Relaxed structures from a DFT study of Co on W's site at the 1/2⟨111⟩ edge dislocation in W (Im-3m)

They can include metastable forms and reference structures, such as a clean host or a free molecule. Learned potentials proposed many of the starting structures, and made any amorphous part.

The defect in the dipole's cell (CoW608, net moment 1.9 μB), relaxed in PBEsol with the first 428 atoms held:
609
Lattice="39.8148 0 0 0.4843 31.2347 -2.5757 0 0 7.7272" pbc="T T T"
W 0.711 15.689 -1.291
W 3.355 15.82 -1.294
W 6.01 15.929 -1.294
W 14.012 15.882 -1.284
W 8.679 15.984 -1.291
W 11.351 15.967 -1.287
W 27.293 19.743 -1.307
W 29.903 19.706 -1.28
W 32.508 19.807 -1.268
W 24.691 19.888 -1.308
W 22.074 20.048 -1.298
W 35.114 19.969 -1.275
W 37.748 20.111 -1.284
W 0.592 20.234 -1.29
W 19.429 20.182 -1.291
W 3.272 20.339 -1.292
W 16.762 20.297 -1.286
W 5.967 20.417 -1.292
W 11.377 20.444 -1.288
W 14.076 20.389 -1.286
W 8.672 20.455 -1.29
W 28.317 24.322 -1.302
W 25.301 24.433 -1.316
W 34.634 24.493 -1.264
W 22.467 24.559 -1.307
W 37.432 24.606 -1.277
W 0.388 24.712 -1.285
W 19.688 24.675 -1.297
W 3.152 24.807 -1.289
W 16.925 24.777 -1.291
W 5.909 24.88 -1.291
W 8.663 24.918 -1.29
W 11.415 24.911 -1.289
W 14.168 24.861 -1.289
W 28.538 28.661 -1.29
W 31.413 28.692 -1.287
W 25.661 28.755 -1.287
W 34.294 28.822 -1.287
W 22.781 28.905 -1.29
W 19.92 29.047 -1.291
W 37.164 28.962 -1.287
W 40.011 29.091 -1.287
W 3.028 29.21 -1.289
W 17.08 29.177 -1.29
W 5.849 29.31 -1.29
W 14.257 29.289 -1.29
W 8.653 29.368 -1.291
W 11.45 29.361 -1.29
W 31.744 24.36 -1.244
W 5.374 9.097 -0.057
W 7.901 9.272 -0.063
W 26.541 22.045 -0.076
W 0.574 0.068 -0.001
W 17.627 0.074 -0.002
W 3.426 0.197 -0.001
W 14.772 0.211 -0.003
W 6.273 0.311 -0.003
W 11.928 0.324 0
W 9.102 0.365 -0.002
W 34.573 4.195 0
W 37.372 4.295 -0.003
W 0.37 4.408 -0.006
W 3.21 4.536 -0.01
W 6.105 4.687 -0.01
W 12.079 4.715 -0.001
W 9.093 4.819 0
W 37.193 8.722 -0.002
W 39.901 8.827 -0.008
W 2.76 8.949 -0.023
W 10.375 9.293 0.041
W 37.052 13.234 0.002
W 39.701 13.363 0
W 2.523 13.502 -0.004
W 5.157 13.643 -0.005
W 7.801 13.742 -0.004
W 13.098 13.666 0.002
W 10.452 13.753 0
W 31.679 17.526 0.002
W 34.318 17.644 0.003
W 36.952 17.787 0.001
W 18.472 17.949 0.001
W 39.592 17.923 -0.003
W 2.43 18.047 -0.005
W 5.097 18.148 -0.005
W 15.82 18.071 0.002
W 7.779 18.21 -0.003
W 10.468 18.217 0
W 13.151 18.166 0.002
W 29.042 21.943 -0.008
W 23.981 22.227 -0.038
W 34.084 22.199 0.041
W 36.724 22.337 0.015
W 21.334 22.366 -0.014
W 18.644 22.481 -0.005
W 39.41 22.452 0.003
W 2.308 22.552 -0.002
W 5.031 22.632 -0.004
W 15.933 22.578 -0.001
W 7.758 22.681 -0.003
W 10.486 22.687 -0.001
W 13.212 22.651 0
W 27.516 26.477 0.012
W 30.499 26.459 -0.01
W 24.566 26.638 -0.007
W 33.462 26.607 0.008
W 21.699 26.785 -0.009
W 36.336 26.751 0.008
W 18.875 26.91 -0.005
W 39.164 26.873 0.003
W 2.158 26.983 0
W 16.072 27.02 -0.002
W 4.952 27.076 -0.002
W 7.733 27.134 -0.003
W 10.508 27.145 -0.002
W 13.285 27.104 -0.001
W 33.269 30.965 0
W 36.119 31.087 -0.002
W 38.972 31.217 -0.001
W 12.895 9.13 0.063
W 31.534 22.019 0.076
W 7.845 6.914 1.249
W 33.685 1.962 1.288
W 36.509 2.071 1.286
W 39.346 2.193 1.285
W 2.385 2.325 1.284
W 13.895 2.44 1.286
W 5.261 2.468 1.286
W 8.141 2.579 1.282
W 11.014 2.568 1.288
W 36.365 6.465 1.286
W 39.13 6.564 1.281
W 2.091 6.674 1.271
W 4.908 6.789 1.259
W 11.331 6.902 1.325
W 36.219 10.936 1.29
W 38.894 11.047 1.287
W 1.731 11.175 1.279
W 4.355 11.326 1.27
W 6.958 11.479 1.267
W 9.565 11.543 1.288
W 12.173 11.461 1.306
W 33.473 15.345 1.292
W 36.124 15.464 1.291
W 38.766 15.598 1.287
W 1.592 15.734 1.284
W 14.896 15.844 1.292
W 4.239 15.86 1.281
W 12.24 15.945 1.29
W 6.899 15.955 1.283
W 9.57 15.986 1.287
W 28.16 19.714 1.275
W 30.771 19.728 1.302
W 25.556 19.831 1.266
W 33.374 19.86 1.307
W 22.949 19.998 1.275
W 35.988 20.02 1.298
W 20.313 20.139 1.283
W 38.631 20.154 1.289
W 1.483 20.271 1.284
W 17.653 20.261 1.288
W 4.169 20.369 1.283
W 6.868 20.435 1.285
W 12.278 20.431 1.289
W 14.973 20.361 1.29
W 9.574 20.457 1.287
W 29.625 24.324 1.299
W 26.275 24.381 1.25
W 32.724 24.407 1.321
W 23.402 24.52 1.266
W 35.573 24.531 1.308
W 20.612 24.637 1.277
W 38.357 24.643 1.295
W 1.309 24.746 1.289
W 17.845 24.745 1.283
W 4.072 24.835 1.286
W 15.086 24.836 1.286
W 6.828 24.898 1.285
W 9.58 24.921 1.286
W 12.332 24.899 1.287
W 26.622 28.713 1.289
W 29.496 28.659 1.29
W 32.372 28.73 1.287
W 23.739 28.855 1.287
W 35.253 28.87 1.289
W 20.871 29.001 1.285
W 38.115 29.006 1.289
W 1.141 29.131 1.288
W 18.025 29.135 1.285
W 3.97 29.246 1.286
W 6.786 29.336 1.285
W 12.383 29.343 1.285
W 15.196 29.255 1.286
W 9.586 29.374 1.285
W 3.644 8.994 2.544
W 6.228 9.16 2.504
W 8.746 9.3 2.54
W 27.375 21.99 2.507
W 24.843 22.174 2.525
W 1.525 0.112 2.575
W 4.377 0.238 2.574
W 15.724 0.166 2.573
W 7.218 0.338 2.571
W 12.874 0.291 2.574
W 10.042 0.362 2.574
W 35.505 4.226 2.575
W 38.308 4.331 2.572
W 1.313 4.449 2.568
W 4.167 4.583 2.566
W 7.089 4.737 2.574
W 13.058 4.661 2.581
W 10.076 4.81 2.566
W 38.098 8.755 2.572
W 0.982 8.865 2.564
W 11.222 9.255 2.642
W 35.28 13.158 2.579
W 37.936 13.276 2.577
W 0.766 13.408 2.574
W 3.401 13.55 2.571
W 13.976 13.623 2.578
W 6.037 13.683 2.571
W 11.336 13.732 2.577
W 8.685 13.758 2.573
W 32.56 17.559 2.578
W 35.196 17.692 2.578
W 37.831 17.834 2.575
W 0.66 17.966 2.572
W 16.705 18.033 2.577
W 3.317 18.084 2.57
W 14.043 18.138 2.578
W 5.99 18.174 2.571
W 8.675 18.219 2.573
W 11.364 18.205 2.576
W 29.852 21.943 2.608
W 32.369 22.081 2.645
W 34.953 22.248 2.605
W 22.222 22.323 2.556
W 19.544 22.444 2.569
W 37.614 22.377 2.585
W 0.498 22.487 2.577
W 16.838 22.548 2.574
W 3.215 22.581 2.572
W 14.12 22.63 2.576
W 5.939 22.653 2.572
W 8.667 22.688 2.573
W 11.395 22.68 2.575
W 28.518 26.434 2.583
W 31.505 26.505 2.575
W 25.536 26.583 2.568
W 22.649 26.739 2.566
W 34.427 26.659 2.583
W 37.282 26.793 2.581
W 19.814 26.871 2.57
W 40.102 26.911 2.577
W 3.09 27.016 2.574
W 17.005 26.986 2.572
W 5.88 27.1 2.573
W 8.658 27.144 2.573
W 11.433 27.137 2.574
W 14.212 27.08 2.574
W 31.377 30.904 2.578
W 34.218 31.004 2.575
W 37.07 31.13 2.574
W 3.022 6.712 3.841
W 5.87 6.835 3.829
W 5.223 11.382 3.842
W 7.826 11.514 3.846
W 26.424 19.783 3.842
W 23.821 19.945 3.847
W 27.263 24.342 3.824
W 24.346 24.479 3.839
W 21.538 24.598 3.849
W 34.625 1.996 3.863
W 37.454 2.111 3.861
W 0.48 2.236 3.86
W 3.342 2.372 3.86
W 14.856 2.39 3.862
W 6.223 2.512 3.862
W 11.973 2.532 3.86
W 9.099 2.584 3.859
W 37.286 6.497 3.86
W 0.238 6.599 3.854
W 8.96 6.919 3.85
W 12.319 6.864 3.899
W 37.113 10.971 3.865
W 39.78 11.088 3.86
W 2.609 11.222 3.852
W 13.041 11.413 3.883
W 10.437 11.53 3.874
W 34.358 15.382 3.868
W 37.005 15.508 3.865
W 39.646 15.643 3.862
W 2.473 15.778 3.858
W 15.778 15.802 3.867
W 5.124 15.897 3.857
W 13.127 15.916 3.867
W 7.788 15.974 3.86
W 10.46 15.981 3.864
W 29.031 19.7 3.86
W 31.639 19.763 3.882
W 34.242 19.916 3.879
W 21.195 20.095 3.856
W 36.866 20.067 3.87
W 18.542 20.222 3.863
W 39.518 20.195 3.863
W 2.377 20.306 3.859
W 15.868 20.331 3.865
W 5.068 20.395 3.859
W 7.77 20.447 3.861
W 13.178 20.412 3.865
W 10.476 20.453 3.863
W 30.748 24.329 3.899
W 33.686 24.453 3.89
W 36.505 24.568 3.879
W 18.767 24.71 3.857
W 39.28 24.678 3.868
W 2.231 24.778 3.863
W 16.005 24.808 3.861
W 4.99 24.859 3.861
W 7.746 24.911 3.861
W 10.498 24.919 3.862
W 13.25 24.882 3.862
W 27.58 28.676 3.862
W 30.454 28.664 3.868
W 24.7 28.804 3.863
W 33.333 28.774 3.864
W 36.209 28.917 3.865
W 21.824 28.954 3.861
W 39.063 29.049 3.864
W 18.971 29.092 3.86
W 2.086 29.171 3.863
W 16.137 29.217 3.861
W 4.91 29.28 3.861
W 13.319 29.319 3.861
W 7.72 29.356 3.861
W 10.518 29.371 3.861
W 16.676 0.12 5.149
W 5.325 0.277 5.149
W 13.822 0.253 5.149
W 8.161 0.356 5.148
W 36.438 4.259 5.149
W 39.246 4.369 5.146
W 2.259 4.491 5.142
W 5.133 4.634 5.141
W 11.078 4.768 5.137
W 39.001 8.79 5.146
W 1.873 8.905 5.135
W 4.513 9.043 5.108
W 7.064 9.223 5.073
W 1.645 13.455 5.149
W 4.278 13.598 5.146
W 6.918 13.717 5.147
W 38.711 17.879 5.149
W 1.544 18.008 5.147
W 4.206 18.118 5.146
W 6.884 18.195 5.147
W 28.222 21.951 5.107
W 25.703 22.115 5.086
W 23.107 22.277 5.124
W 20.442 22.406 5.141
W 17.742 22.515 5.148
W 4.122 22.608 5.147
W 6.848 22.669 5.148
W 29.501 26.424 5.149
W 23.604 26.691 5.143
W 20.755 26.829 5.144
W 17.939 26.949 5.147
W 6.806 27.119 5.148
W 9.583 27.148 5.149
W 15.141 27.052 5.149
W 39.438 0.025 5.15
W 2.475 0.155 5.151
W 10.984 0.347 5.151
W 14.028 4.606 5.156
W 8.095 4.783 5.159
W 36.287 8.69 5.151
W 12.057 9.2 5.225
W 9.556 9.3 5.156
W 36.167 13.195 5.154
W 38.819 13.319 5.152
W 12.218 13.703 5.154
W 9.568 13.762 5.15
W 33.439 17.599 5.154
W 36.074 17.739 5.153
W 17.589 17.992 5.153
W 14.932 18.106 5.154
W 9.572 18.221 5.15
W 12.259 18.189 5.153
W 30.696 21.97 5.212
W 33.223 22.145 5.207
W 35.836 22.293 5.172
W 38.511 22.415 5.157
W 1.403 22.52 5.151
W 15.027 22.606 5.151
W 9.577 22.69 5.15
W 12.304 22.668 5.151
W 26.515 26.529 5.15
W 32.489 26.555 5.159
W 35.384 26.706 5.16
W 38.225 26.834 5.155
W 1.223 26.947 5.152
W 4.022 27.047 5.15
W 12.358 27.123 5.15
W 32.322 30.931 5.152
W 35.168 31.045 5.15
W 38.021 31.173 5.15
W 35.567 2.032 6.438
W 38.399 2.151 6.436
W 1.431 2.28 6.436
W 4.301 2.42 6.437
W 12.933 2.49 6.436
W 7.182 2.55 6.436
W 10.057 2.582 6.439
W 35.444 6.435 6.438
W 38.208 6.53 6.435
W 1.163 6.636 6.426
W 3.961 6.749 6.413
W 6.849 6.882 6.393
W 35.324 10.903 6.442
W 38.005 11.008 6.439
W 0.849 11.131 6.433
W 3.483 11.273 6.424
W 6.089 11.435 6.417
W 8.694 11.537 6.429
W 35.241 15.422 6.443
W 37.886 15.553 6.44
W 13.293 6.811 6.466
W 10.273 6.922 6.451
W 11.304 11.501 6.455
W 19.3 15.62 -1.288
W 16.66 15.757 -1.285
W 26.236 4.125 0
W 29.008 4.099 0.001
W 31.786 4.124 0.001
W 23.456 4.198 0
W 20.666 4.303 0.005
W 17.844 4.417 0.005
W 14.993 4.554 0.006
W 23.575 8.638 0.006
W 26.273 8.575 0.026
W 29.012 8.553 0
W 31.744 8.573 0.003
W 34.471 8.634 0.002
W 20.868 8.728 -0.003
W 18.162 8.838 0.008
W 15.492 8.967 0.025
W 26.335 13.05 -0.004
W 29.02 13.017 0
W 31.71 13.046 0.002
W 23.665 13.13 -0.005
W 34.389 13.123 0.003
W 21.013 13.244 0
W 18.367 13.382 -0.002
W 15.733 13.527 0.002
W 26.379 17.538 -0.005
W 29.027 17.479 -0.001
W 23.743 17.664 -0.005
W 21.112 17.811 -0.002
W 27.61 30.898 -0.001
W 30.434 30.887 0.001
W 24.773 30.993 0.001
W 21.921 31.126 0
W 25.275 1.931 1.289
W 28.076 1.875 1.288
W 30.873 1.889 1.288
W 22.46 2.031 1.289
W 19.627 2.155 1.288
W 16.773 2.291 1.288
W 28.09 6.33 1.291
W 30.844 6.334 1.289
W 25.34 6.374 1.291
W 33.604 6.383 1.289
W 19.836 6.536 1.293
W 22.615 6.46 1.302
W 17.062 6.646 1.3
W 14.252 6.765 1.31
W 25.413 10.819 1.287
W 28.11 10.784 1.289
W 30.82 10.793 1.289
W 33.526 10.847 1.291
W 22.745 10.888 1.295
W 20.06 11.02 1.287
W 17.405 11.148 1.293
W 14.778 11.299 1.302
W 25.468 15.322 1.283
W 28.134 15.258 1.285
W 30.806 15.267 1.289
W 22.819 15.439 1.283
W 20.179 15.573 1.285
W 17.54 15.712 1.29
W 18.581 0.029 2.575
W 27.16 4.111 2.576
W 29.933 4.101 2.577
W 32.713 4.144 2.576
W 24.384 4.174 2.576
W 21.595 4.263 2.576
W 18.786 4.376 2.58
W 15.949 4.506 2.583
Co 24.476 8.619 2.573
W 27.185 8.561 2.576
W 29.923 8.555 2.578
W 32.652 8.59 2.578
W 21.775 8.694 2.574
W 35.379 8.661 2.577
W 19.059 8.799 2.578
W 16.38 8.921 2.593
W 13.755 9.07 2.624
W 27.228 13.032 2.574
W 29.917 13.02 2.576
W 24.553 13.095 2.571
W 32.604 13.067 2.578
W 21.894 13.206 2.571
W 19.247 13.336 2.574
W 16.61 13.477 2.577
W 27.26 17.509 2.572
W 29.911 17.483 2.576
W 24.62 17.619 2.571
W 21.989 17.763 2.573
W 19.353 17.904 2.576
W 28.552 30.883 2.576
W 25.72 30.955 2.576
W 22.872 31.079 2.577
W 20.017 31.218 2.575
W 26.297 10.786 3.848
W 26.211 1.904 3.864
W 29.008 1.872 3.865
W 31.808 1.908 3.864
W 23.401 1.995 3.864
W 20.573 2.112 3.865
W 17.727 2.245 3.865
W 29.009 6.324 3.864
W 31.765 6.346 3.865
W 23.518 6.42 3.862
W 26.244 6.368 3.852
W 34.521 6.407 3.864
W 20.76 6.505 3.864
W 17.991 6.609 3.873
W 15.194 6.724 3.884
W 29.015 10.784 3.863
W 31.724 10.807 3.866
W 23.627 10.87 3.856
W 34.424 10.873 3.867
W 20.952 10.978 3.859
W 18.289 11.102 3.866
W 15.65 11.245 3.874
W 26.355 15.294 3.859
W 29.024 15.253 3.863
W 31.696 15.286 3.866
W 23.701 15.395 3.858
W 21.059 15.528 3.861
W 18.42 15.666 3.864
W 28.08 4.106 5.149
W 25.378 8.592 5.141
W 22.683 8.666 5.123
W 28.12 13.017 5.147
W 25.443 13.069 5.147
W 22.777 13.17 5.148
W 20.128 13.29 5.148
W 28.143 17.488 5.149
W 25.498 17.575 5.147
W 22.866 17.715 5.148
W 26.666 30.922 5.15
W 25.311 4.146 5.152
W 30.859 4.11 5.153
W 22.526 4.229 5.152
W 33.642 4.167 5.152
W 19.726 4.338 5.154
W 16.899 4.46 5.158
W 28.096 8.555 5.155
W 30.831 8.562 5.152
W 33.563 8.61 5.154
W 19.96 8.763 5.155
W 17.267 8.878 5.162
W 14.619 9.017 5.188
W 30.813 13.03 5.153
W 33.497 13.093 5.154
W 17.488 13.429 5.151
W 14.856 13.576 5.154
W 30.795 17.498 5.153
W 20.233 17.857 5.151
W 29.492 30.879 5.152
W 23.823 31.036 5.152
W 20.969 31.171 5.151
W 27.143 1.887 6.441
W 29.94 1.877 6.439
W 32.745 1.933 6.44
W 24.339 1.959 6.44
W 21.517 2.071 6.44
W 18.678 2.199 6.441
W 15.816 2.34 6.439
W 27.177 6.336 6.439
W 29.928 6.326 6.441
W 24.429 6.391 6.44
W 32.683 6.363 6.441
W 21.677 6.471 6.442
W 18.913 6.571 6.445
W 24.519 10.846 6.435
W 27.213 10.794 6.437
W 29.919 10.786 6.44
W 32.625 10.824 6.442
W 21.839 10.943 6.435
W 19.172 11.06 6.439
W 16.527 11.194 6.447
W 27.244 15.272 6.436
W 29.915 15.256 6.439
W 32.585 15.313 6.443
W 24.584 15.359 6.434
W 21.938 15.481 6.435
W 16.132 6.686 6.456
W 13.908 11.356 6.457
